atomic N adsorbed on Al-terminated D023-ZrAl3(110) by rev-vdW-DF2 => net QTAIM charge on the adsorbate -2.15 e, adsorption-induced work function change at a coverage of one adsorbate per 1.47 nm² 0.01 eV, harmonic ν_max of the adsorbate 850 cm⁻¹
SiHCl3 on Si-terminated tetragonal MoSi2(112) with 4.0 N(CH3)2 nm⁻² preadsorbed, slab cell with a surface area of 1.24 nm² by rev-vdW-DF2 => net QTAIM charge on the adsorbate -0.01 e, adsorption-induced work function change 0.11 eV, harmonic ν_max of the adsorbate 2236 cm⁻¹
NH2 on clean anatase TiO2(001), 0.78 intact molecules per nm² by r²SCAN+rVV10 (remark: the real surface's reconstruction is left out; the surface is metastable, as it has a lower form; a bond of the surface opens) => net atoms-in-molecules (Bader) charge on the adsorbate -0.03 e, adsorption-induced change in vacuum level, ΔE_vac -0.03 eV, size of the Hirshfeld-partitioned spin moment on the adsorbed species 0.70 μ_B
SiH(NMe2)3 adsorbed on a free monolayer of WSe2, 0.66 intact molecules per nm² by r²SCAN+rVV10 => net atoms-in-molecules (Bader) charge on the adsorbate -0.01 e, adsorption-induced change in vacuum level, ΔE_vac -0.28 eV
adsorbed CH3 on the mixed Ru/Si-terminated (110) surface of CsCl-type RuSi with a precoverage of 13.4 O atoms per nm², slab cell with a surface area of 0.97 nm² by rev-vdW-DF2 (remark: the surface itself rearranges; the layer rearranges into a lower form than its reference; an adsorbed state may be short-lived; the layer has a lower arrangement that the search missed; may include a further rebuilding of the surface) => net QTAIM charge on the adsorbate -0.61 e, adsorption-induced work function change -0.37 eV, harmonic ν_max of the adsorbate 3040 cm⁻¹
SiH2CH3 on Si-terminated tetragonal WSi2(112) with 4.0 N(CH3)2 nm⁻² preadsorbed, slab cell with a surface area of 1.24 nm² by rev-vdW-DF2 => net QTAIM charge on the adsorbate -0.01 e, adsorption-induced work function change 0.02 eV, harmonic ν_max of the adsorbate 3040 cm⁻¹
Ti(OiPr)4 adsorbed on Ge(100)-(2×1), with one Cl on each dimer atom, coverage 0.39 per nm², intact by r²SCAN+rVV10 => net atoms-in-molecules (Bader) charge on the adsorbate 0.02 e, adsorption-induced change in vacuum level, ΔE_vac -0.32 eV
ZnEt2 adsorbed on GaN(0001), with three F for every four top Ga atoms, 0.95 intact molecules per nm² by r²SCAN+rVV10 (remark: the slab has an unscreened polarization field; at best metastable, as a reacted form is lower in r2SCAN+rVV10; a bond of the surface opens) => net atoms-in-molecules (Bader) charge on the adsorbate 0.65 e, adsorption-induced change in vacuum level, ΔE_vac -1.10 eV
H adsorbed as a single atom on CoAl(110) with Al/Co termination and 4.4 AlCl units per nm² preadsorbed, slab cell with a surface area of 0.91 nm² by rev-vdW-DF2 => net QTAIM charge on the adsorbate -0.38 e, adsorption-induced work function change -0.05 eV, harmonic ν_max of the adsorbate 1233 cm⁻¹
RhF4 adsorbed on Si-terminated MnP-type RhSi(011) (axes b < a < c) precovered with 7.6 F per nm², 1.58 nm² cell by rev-vdW-DF2 (remark: the surface itself rearranges; an adsorbed state may be short-lived; the search may have missed a lower arrangement of the layer) => net QTAIM charge on the adsorbate -2.05 e, adsorption-induced work function change -0.42 eV, harmonic ν_max of the adsorbate 533 cm⁻¹
SiH3(NiPr2) on hydroxylated β-Ga2O3(010) with 5.8 nm⁻² terminal and 5.8 nm⁻² bridging OH, 0.73 intact molecules per nm² by r²SCAN+rVV10 => net atoms-in-molecules (Bader) charge on the adsorbate 0.06 e, adsorption-induced change in vacuum level, ΔE_vac -0.44 eV
SiMe3Cl adsorbed on fluorinated hexagonal La2O3(0001), with 15.0 F per nm², 0.83 intact molecules per nm² by r²SCAN+rVV10 (remark: one of several forms of this termination; the surface is metastable, as it has a lower form) => net atoms-in-molecules (Bader) charge on the adsorbate 0.05 e, adsorption-induced change in vacuum level, ΔE_vac -0.66 eV
CH3CH2O adsorbed on Ru(0001) precovered with 0.6 cymene per nm², 1.59 nm² cell, cymene: p-cymene by rev-vdW-DF2 => net QTAIM charge on the adsorbate -0.49 e, adsorption-induced work function change -0.31 eV, harmonic ν_max of the adsorbate 3007 cm⁻¹
atomic Si adsorbed on Ni/Si-terminated NiSi(111) precovered with 13.0 O per nm², slab cell with a surface area of 1.16 nm² by rev-vdW-DF2 (remark: the surface itself rearranges; the layer rearranges into a lower form than its reference; the layer has a lower arrangement that the search missed; may include a further rebuilding of the surface) => net QTAIM charge on the adsorbate 0.51 e, adsorption-induced work function change -0.10 eV, harmonic ν_max of the adsorbate 335 cm⁻¹
H adatom on Si-precovered (7.9 per nm²), Si-terminated TaSi2(10-12), slab cell with a surface area of 1.53 nm² by rev-vdW-DF2 => net QTAIM charge on the adsorbate -0.54 e, adsorption-induced work function change -0.03 eV, harmonic ν_max of the adsorbate 1224 cm⁻¹
CHCHCCHCHCHCCO adsorbed on the Rh(100) surface by rev-vdW-DF2 => net QTAIM charge on the adsorbate -0.85 e, adsorption-induced work function change at a coverage of one adsorbate per 1.16 nm² -0.41 eV, harmonic ν_max of the adsorbate 3040 cm⁻¹
atomic H on Al-terminated Al3Ti(110) with 21.4 H per nm² preadsorbed, slab cell with a surface area of 1.4 nm² by rev-vdW-DF2 (remark: the surface itself rearranges) => net QTAIM charge on the adsorbate -0.68 e, adsorption-induced work function change 0.27 eV, harmonic ν_max of the adsorbate 1791 cm⁻¹
Pt(PF3) adsorbed on Pt(111) by rev-vdW-DF2 => net QTAIM charge on the adsorbate 0.08 e, adsorption-induced work function change at a coverage of one adsorbate per 1.29 nm² -0.19 eV, harmonic ν_max of the adsorbate 851 cm⁻¹
CoCp(CO)2 adsorbed on fluorinated bixbyite In2O3(111), with 3.4 bridging F per nm², coverage 0.56 per nm², intact by r²SCAN+rVV10 => net atoms-in-molecules (Bader) charge on the adsorbate 0.11 e, adsorption-induced change in vacuum level, ΔE_vac -0.89 eV
SiH2Cl(ads) on Mo3Si(110) (Si-term., 3.7 N(CH3)2/nm² preadsorbed), slab cell with a surface area of 1.35 nm² by rev-vdW-DF2 (remark: the layer rearranges into a higher form than its reference, and a lower one may exist; the search may have missed a lower arrangement of the layer) => net QTAIM charge on the adsorbate -0.47 e, adsorption-induced work function change 0.63 eV, harmonic ν_max of the adsorbate 2028 cm⁻¹
SiHMe3 adsorbed on bare Ta(110), coverage 0.81 per nm², intact by r²SCAN+rVV10 (remark: at best metastable, as a reacted form is lower in r2SCAN+rVV10) => net atoms-in-molecules (Bader) charge on the adsorbate -0.06 e, work function change upon adsorption -0.83 eV
Ni(iPr-amd)2 adsorbed on Al/Ni-terminated NiAl(110) precovered with 3.0 C2H5 per nm², 1.64 nm² cell, iPr-amd: N,N'-diisopropylacetamidinate by rev-vdW-DF2 => net QTAIM charge on the adsorbate -0.86 e, adsorption-induced work function change -0.82 eV, harmonic ν_max of the adsorbate 3069 cm⁻¹
SiH3SiHSiH3 adsorbed on Ni-terminated δ-Ni2Si(100) (axes b < a < c) precovered with 5.7 Cl per nm², 1.05 nm² cell by rev-vdW-DF2 => net QTAIM charge on the adsorbate 0.29 e, adsorption-induced work function change -0.66 eV, harmonic ν_max of the adsorbate 2186 cm⁻¹
Ta(CH3)3Cl2 adsorbed on Al-terminated Al3Ta(110) precovered with 17.2 H per nm², 1.4 nm² cell by rev-vdW-DF2 (remark: the surface itself rearranges; the layer rearranges into a higher form than its reference, and a lower one may exist; the search may have missed a lower arrangement of the layer; may include a further rebuilding of the surface) => net QTAIM charge on the adsorbate -0.21 e, adsorption-induced work function change -0.13 eV, harmonic ν_max of the adsorbate 3015 cm⁻¹